LaCu3 (P63/mmc) / DFT-HSE06 / ΔE_f -0.10 eV/atom
FeNiB (Pnma) / rev-vdW-DF2 (remark: doubtful: it includes the strain energy of another functional's geometry) / ΔE_f -0.27 eV/atom